Computed values

An O atom (bonded to 2 Ga; 3.34 Å from the defect) at interstitial H (charge +1; as a hydroxyl; nearest metals Ga at 2.3 Å, Zn at 2.4 Å, Zn at 2.8 Å, Ga at 3.0 Å and Ga at 3.3 Å) in amorphous oxide of Ga and Zn in the atomic ratio 5:1 was studied in r²SCAN (remark: such values missed their lab check; a learned potential made the glass), where its oxygen-17 quadrupolar coupling C_Q equals 5.19 MHz and its quadrupole asymmetry parameter η equals 0.35.

An O atom (bonded to 4 In; 2.73 Å from the defect) at an O vacancy (charge +2; the missing O was bonded to 4 In; nearest metals In at 2.2 Å, In at 2.4 Å, In at 2.5 Å, In at 2.5 Å and In at 3.0 Å) in amorphous indium gallium zinc oxide with an atomic ratio of In:Ga:Zn = 3:2:1 was studied in LAK on r2SCAN geometries (remark: such values missed their lab check; a learned potential made the glass), where its oxygen-17 quadrupolar coupling C_Q equals 3.50 MHz.

Within r²SCAN, an O atom (bonded to 1 In and 2 Ga at 1.87 to 2.17 Å) in amorphous indium gallium zinc oxide with an atomic ratio of In:Ga:Zn = 2:3:1 (undefected host, quenched structure no. 4) (remark: such values missed their lab check; a learned potential made the glass) is found to have an oxygen-17 quadrupolar coupling C_Q of 4.54 MHz and a quadrupole asymmetry parameter η of 0.10.

Within HSE06 on r2SCAN geometries, an O atom (bonded to 3 In at 2.07 to 2.10 Å) in amorphous indium gallium zinc oxide with an atomic ratio of In:Ga:Zn = 10:1:1 (undefected host, quenched structure no. 5) (remark: such values missed their lab check; a learned potential made the glass) is found to have an oxygen-17 quadrupolar coupling C_Q of 5.88 MHz.

Within r²SCAN, an O atom (bonded to 2 In and 1 Zn at 1.93 to 2.10 Å) in amorphous In-Ga-Zn oxide (In:Ga:Zn = 4:1:1) (defect-free, quenched sample 7) (remark: such values missed their lab check; a learned potential made the glass) is found to have an oxygen-17 quadrupolar coupling C_Q of 4.71 MHz and a quadrupole asymmetry parameter η of 0.69.

Within r²SCAN, an O atom (bonded to 3 Ga at 1.84 to 2.14 Å) in amorphous oxide of In and Ga in the atomic ratio 1:5 (undefected host, quenched structure no. 3) (remark: such values missed their lab check; a learned potential made the glass; the sign means little, as η is near 1) is found to have an oxygen-17 quadrupolar coupling C_Q of 3.56 MHz and a quadrupole asymmetry parameter η of 0.99.

Within r²SCAN, an O atom (bonded to 2 Ga and 1 Zn at 1.83 to 1.93 Å) in amorphous indium gallium zinc oxide with an atomic ratio of In:Ga:Zn = 1:3:2 (undefected host, quenched structure no. 8) (remark: such values missed their lab check; a learned potential made the glass; the sign means little, as η is near 1) is found to have an oxygen-17 quadrupolar coupling C_Q of 4.73 MHz and a quadrupole asymmetry parameter η of 0.99.

An O atom (bonded to 1 Ga and 2 Zn; to 1 Ga and 3 Zn without the defect; 3.69 Å from the defect) at interstitial H (charge -1; as a hydroxyl; nearest metals Ga at 2.3 Å, Zn at 2.6 Å, Zn at 2.7 Å, Ga at 2.7 Å and Ga at 3.4 Å) in amorphous Ga-Zn oxide (Ga:Zn = 1:5) was studied in r²SCAN (remark: such values missed their lab check; a learned potential made the glass; metals trap two of the electrons, and in HSE06 such forms are almost never as stable as charge +1), where its oxygen-17 quadrupolar coupling C_Q equals 4.17 MHz and its quadrupole asymmetry parameter η equals 0.49.

An O atom (bonded to 1 In and 3 Zn; 3.42 Å from the defect) at interstitial H (charge -1; as a hydroxyl; nearest metals In at 2.5 Å, Zn at 2.5 Å, Zn at 2.6 Å, Zn at 2.6 Å and Zn at 2.7 Å) in amorphous In-Zn oxide (In:Zn = 1:3) was studied in HSE06 on r2SCAN geometries (remark: such values missed their lab check; a learned potential made the glass; it may ionize in a larger cell; metals trap two of the electrons, and in HSE06 such forms are almost never as stable as charge +1; includes a lasting rearrangement of the glass; the sign means little, as η is near 1), where its oxygen-17 quadrupolar coupling C_Q equals 2.72 MHz.

An O atom (bonded to 4 Zn; 3.25 Å from the defect) at interstitial H (charge +1; as a hydroxyl; nearest metals Ga at 2.4 Å, Zn at 2.5 Å, Zn at 2.6 Å, Zn at 2.8 Å and Ga at 2.9 Å) in amorphous Ga-Zn oxide (Ga:Zn = 1:2) was studied in LAK on r2SCAN geometries (remark: such values missed their lab check; a learned potential made the glass; includes a lasting rearrangement of the glass), where its oxygen-17 quadrupolar coupling C_Q equals 1.65 MHz.

An O atom (bonded to 2 In, 1 Ga and 1 Zn; 3.35 Å from the defect) at an O vacancy holding two H (charge 0; as two H on metals; the missing O was bonded to 3 In; nearest metals In at 1.9 Å, In at 2.1 Å, In at 2.3 Å, In at 3.1 Å and Ga at 3.4 Å) in amorphous indium gallium zinc oxide with an atomic ratio of In:Ga:Zn = 2:1:1 was studied in HSE06 on r2SCAN geometries (remark: such values missed their lab check; a learned potential made the glass), where its oxygen-17 quadrupolar coupling C_Q equals -2.57 MHz.

An O atom (bonded to 3 Ga at 1.88 to 1.93 Å) in amorphous Ga₂O₃ (a-Ga₂O₃) (undefected host, quenched structure no. 5) was studied in r²SCAN (remark: such values missed their lab check; a learned potential made the glass), where its oxygen-17 quadrupolar coupling C_Q equals 5.01 MHz and its quadrupole asymmetry parameter η equals 0.33.

An O atom (bonded to 1 In and 2 Ga; 3.50 Å from the defect) at interstitial H (charge -1; as a hydroxyl; nearest metals Ga at 2.4 Å, In at 2.7 Å, Ga at 2.8 Å, Ga at 3.1 Å and Ga at 3.2 Å) in amorphous oxide of In and Ga in the atomic ratio 1:2 was studied in r²SCAN (remark: such values missed their lab check; a learned potential made the glass; metals trap two of the electrons, and in HSE06 such forms are almost never as stable as charge +1; includes a lasting rearrangement of the glass), where its oxygen-17 quadrupolar coupling C_Q equals -5.44 MHz and its quadrupole asymmetry parameter η equals 0.69.

An O atom (bonded to 1 In and 2 Ga at 1.89 to 2.10 Å) in amorphous In-Ga oxide (In:Ga = 1:1) (defect-free, quenched sample 6) was studied in HSE06 on r2SCAN geometries (remark: such values missed their lab check; a learned potential made the glass), where its oxygen-17 quadrupolar coupling C_Q equals 6.14 MHz.

Within HSE06 on r2SCAN geometries, an O atom (bonded to 4 In; 2.84 Å from the defect) at an O vacancy (charge +2; the missing O was bonded to 3 In; nearest metals In at 1.9 Å, In at 2.2 Å, In at 2.5 Å, In at 3.0 Å and In at 3.2 Å) in amorphous oxide of In and Zn in the atomic ratio 2:1 (remark: such values missed their lab check; a learned potential made the glass) is found to have an oxygen-17 quadrupolar coupling C_Q of -3.54 MHz.

Within r²SCAN, an O atom (bonded to 3 In and 1 Zn; 2.99 Å from the defect) at an O vacancy with one H 4.1 Å away (charge -1; as H on metal; the missing O was bonded to 2 In and 2 Zn; the metals nearest to the vacant site are Zn at 1.6 Å, In at 1.8 Å, In at 2.5 Å, In at 3.1 Å and Zn at 3.3 Å) in amorphous oxide of In and Zn in the atomic ratio 1:1 (remark: such values missed their lab check; a learned potential made the glass; metals trap two of the electrons, and in HSE06 such forms are almost never as stable as charge +1) is found to have an oxygen-17 quadrupolar coupling C_Q of -2.57 MHz and a quadrupole asymmetry parameter η of 0.71.

An O atom (bonded to 2 In and 2 Ga at 1.89 to 2.47 Å) in amorphous indium gallium zinc oxide with an atomic ratio of In:Ga:Zn = 1:4:1 (undefected host, quenched structure no. 8) was studied in r²SCAN (remark: such values missed their lab check; a learned potential made the glass), where its oxygen-17 quadrupolar coupling C_Q equals 3.81 MHz and its quadrupole asymmetry parameter η equals 0.30.

An O atom (bonded to 3 Ga at 1.88 to 1.94 Å) in amorphous oxide of Ga and Zn in the atomic ratio 2:1 (undefected host, quenched structure no. 6) was studied in r²SCAN (remark: such values missed their lab check; a learned potential made the glass), where its oxygen-17 quadrupolar coupling C_Q equals 5.99 MHz and its quadrupole asymmetry parameter η equals 0.36.

An O atom (bonded to 4 Zn; 3.90 Å from the defect) at interstitial H (charge -1; as H on metal; nearest metals Zn at 1.6 Å, Zn at 1.9 Å, Zn at 2.1 Å, Zn at 3.0 Å and Zn at 3.1 Å) in amorphous oxide of In and Zn in the atomic ratio 1:5 was studied in LAK on r2SCAN geometries (remark: such values missed their lab check; a learned potential made the glass; usually not the lowest form at this charge), where its oxygen-17 quadrupolar coupling C_Q equals 1.42 MHz.

Within HSE06 on r2SCAN geometries, an O atom (bonded to 3 In at 2.08 to 2.10 Å) (the higher in coupling of 2 such) in amorphous In-Zn oxide (In:Zn = 5:1) (defect-free, quenched sample 3) (remark: such values missed their lab check; a learned potential made the glass; the sign means little, as η is near 1) is found to have an oxygen-17 quadrupolar coupling C_Q of 2.98 MHz.

Within r²SCAN, an O atom (of a hydroxyl; neighbours In at 2.32 Å (which has 6 O), In at 2.32 Å (5 O), In at 2.38 Å (5 O); H at 0.977 Å; 0.98 Å from the defect) at an O vacancy holding two H (charge +2; as one H on metal and a hydroxyl; the missing O was bonded to 4 In; nearest metals In at 2.1 Å, In at 2.1 Å, In at 2.4 Å, In at 2.6 Å and In at 3.5 Å) in amorphous In2O3 (remark: such values missed their lab check; a learned potential made the glass) is found to have an oxygen-17 quadrupolar coupling C_Q of -5.40 MHz and a quadrupole asymmetry parameter η of 0.56.

Within HSE06 on r2SCAN geometries, an O atom (bonded to 4 Zn; 3.06 Å from the defect) at an O vacancy holding one H (charge +1; as H on metal; the missing O was bonded to 4 Zn; nearest metals Zn at 1.8 Å, Zn at 1.8 Å, Zn at 2.0 Å, Zn at 2.4 Å and Zn at 3.1 Å) in amorphous oxide of In and Zn in the atomic ratio 1:2 (remark: such values missed their lab check; a learned potential made the glass) is found to have an oxygen-17 quadrupolar coupling C_Q of -2.71 MHz.

Within r²SCAN, an O atom (bonded to 3 Zn at 1.89 to 1.95 Å) in amorphous indium gallium zinc oxide with an atomic ratio of In:Ga:Zn = 1:1:4 (undefected host, quenched structure no. 6) (remark: such values missed their lab check; a learned potential made the glass) is found to have an oxygen-17 quadrupolar coupling C_Q of 4.65 MHz and a quadrupole asymmetry parameter η of 0.72.

Within LAK on r2SCAN geometries, an O atom (bonded to 2 In and 1 Ga; 3.58 Å from the defect) at an O vacancy holding one H (charge +1; as H on metal; the missing O was bonded to 4 In; nearest metals In at 1.9 Å, In at 2.3 Å, In at 2.6 Å, In at 2.8 Å and In at 3.3 Å) in amorphous oxide of In and Ga in the atomic ratio 3:1 (remark: such values missed their lab check; a learned potential made the glass) is found to have an oxygen-17 quadrupolar coupling C_Q of 5.14 MHz.